compound  symmetry  functional  formation energy [eV per atom]
orthorhombic gadolinium copper gold germanide (Gd2CuAuGe2)  Pmc2_1  DFT (r2SCAN)  -0.80